First-principles data

When gaseous Sn(NEtMe)2 (name: bis(ethylmethylamido)tin) is calculated with G0W0@ωB97X-D3(BJ)//ωB97X-D3(BJ) (remark: not checked against measurements), the IE of occupied level 2, numbered from the top with degenerate levels merged is 8.4 eV, the IE of occupied level 3, numbered from the top with degenerate levels merged is 8.8 eV, the IE of occupied level 4, numbered from the top with degenerate levels merged is 10.8 eV, the IE of occupied level 5, numbered from the top with degenerate levels merged is 12.2 eV, the IE of occupied level 6, numbered from the top with degenerate levels merged is 12.8 eV and the IE of occupied level 7, numbered from the top with degenerate levels merged is 13.0 eV.
When gaseous ZnMe(O2CH) (name: (formato)(methyl)zinc) is calculated with G0W0@ωB97X-D3(BJ)//ωB97X-D3(BJ) (remark: not checked against measurements), the IE of occupied level 2, numbered from the top with degenerate levels merged is 11.3 eV, the IE of occupied level 3, numbered from the top with degenerate levels merged is 11.6 eV, the IE of occupied level 4, numbered from the top with degenerate levels merged is 12.9 eV, the IE of occupied level 5, numbered from the top with degenerate levels merged is 13.9 eV, the IE of occupied level 6, numbered from the top with degenerate levels merged is 15.3 eV and the IE of occupied level 7, numbered from the top with degenerate levels merged is 15.8 eV.
We ran G0W0@ωB97X-D3(BJ)//ωB97X-D3(BJ) on gaseous Ga(SH) (name: (sulfanyl)gallium) (remark: not checked against measurements) and found that its IE of occupied level 2, numbered from the top with degenerate levels merged is 9.6 eV, its IE of occupied level 3, numbered from the top with degenerate levels merged is 12.7 eV, its IE of occupied level 4, numbered from the top with degenerate levels merged is 14.0 eV, its IE of occupied level 5, numbered from the top with degenerate levels merged is 21.8 eV and its IE of occupied level 6, numbered from the top with degenerate levels merged is 26.6 eV.